{"compound": "tetragonal Y2TaPt4Si3", "space_group": "No. 115", "method": "DFT-r2SCAN", "wavelength at the reflectance minimum [nm]": 650, "dip reflectivity R_dip [%]": 39}
{"compound": "cubic MnCoRuZn", "space_group": "No. 216", "method": "DFT-r2SCAN", "wavelength at the reflectance minimum [nm]": 460, "dip reflectivity R_dip [%]": 55}
{"compound": "Y2GeSi", "space_group": "Amm2", "method": "DFT-r2SCAN", "wavelength at the reflectance minimum [nm]": 560, "dip reflectivity R_dip [%]": 40}
{"compound": "hexagonal Nb4SnGeC2", "space_group": "No. 187", "method": "DFT-r2SCAN", "wavelength at the reflectance minimum [nm]": 480, "dip reflectivity R_dip [%]": 46}
{"compound": "CaGeBi", "space_group": "Cmcm", "method": "r²SCAN+rVV10", "wavelength at the reflectance minimum [nm]": 400, "dip reflectivity R_dip [%]": 46}
{"compound": "tetragonal BaCuSn3", "space_group": "No. 107", "method": "DFT-r2SCAN", "wavelength at the reflectance minimum [nm]": 460, "dip reflectivity R_dip [%]": 56}
{"compound": "tetragonal BaPtIn3", "space_group": "No. 107", "method": "DFT-r2SCAN", "wavelength at the reflectance minimum [nm]": 440, "dip reflectivity R_dip [%]": 43}
{"compound": "cubic Tb4CoCd", "space_group": "No. 216", "method": "DFT-r2SCAN", "wavelength at the reflectance minimum [nm]": 620, "dip reflectivity R_dip [%]": 52}
{"compound": "tetragonal Cu2BeGeSe4", "space_group": "No. 121", "method": "DFT-r2SCAN", "wavelength at the reflectance minimum [nm]": 420, "dip reflectivity R_dip [%]": 24}
{"compound": "Zr2AlN MAX phase", "method": "DFT-r2SCAN", "wavelength at the reflectance minimum [nm]": 620, "dip reflectivity R_dip [%]": 47}
{"compound": "monoclinic YMg11Cu", "space_group": "No. 12", "method": "DFT-r2SCAN", "wavelength at the reflectance minimum [nm]": 720, "dip reflectivity R_dip [%]": 73}
{"compound": "CuSeS", "space_group": "P213", "method": "DFT-r2SCAN", "wavelength at the reflectance minimum [nm]": 660, "dip reflectivity R_dip [%]": 9}
{"compound": "tetragonal HfZrPd2", "space_group": "No. 123", "method": "DFT-r2SCAN", "wavelength at the reflectance minimum [nm]": 420, "dip reflectivity R_dip [%]": 19}
{"compound": "tetragonal HfZr3Fe4", "space_group": "No. 123", "method": "DFT-r2SCAN", "wavelength at the reflectance minimum [nm]": 460, "dip reflectivity R_dip [%]": 50}
{"compound": "La4AsSe3", "space_group": "I4/mmm", "method": "r²SCAN+rVV10", "wavelength at the reflectance minimum [nm]": 650, "dip reflectivity R_dip [%]": 10}
{"compound": "VFeRu", "space_group": "P-3m1", "method": "DFT-r2SCAN", "wavelength at the reflectance minimum [nm]": 650, "dip reflectivity R_dip [%]": 57}
{"compound": "NaHg5", "space_group": "Cmmm", "method": "DFT-r2SCAN", "wavelength at the reflectance minimum [nm]": 700, "dip reflectivity R_dip [%]": 48}